Q: What does r2SCAN give for Au on Si's site with added H near the interface of Si4O5N2 on Si(001) (3.4 Å into the Si from interface 1) (remark: one site in one model; not checked against measurements)?
A: The binding energy (positive if bound) relative to interstitial H 5.5 Å into the Si (Fermi level at the VBM of Si) is 1.01 eV, the binding energy (positive if bound) relative to interstitial H 5.5 Å into the Si (Fermi level at mid-gap of Si) is 1.36 eV and the binding energy (positive if bound) relative to interstitial H 5.5 Å into the Si (Fermi level at the CBM of Si) is 1.28 eV.